RPBE on r2SCAN geometries gives Na impurity in W (tungsten) in Pm-3n (remark: the same calculation in r2SCAN missed its lab check on differences between solutes) an equilibrium activation energy for diffusion by the vacancy mechanism, relative to its most stable site of 5.68 eV.
optB86b-vdW on r2SCAN geometries gives In impurity in Zr (zirconium) in P63/mmc (remark: the same calculation in r2SCAN missed its lab check on differences between solutes) an equilibrium activation energy for diffusion by the vacancy mechanism, relative to its most stable site of 2.88 eV.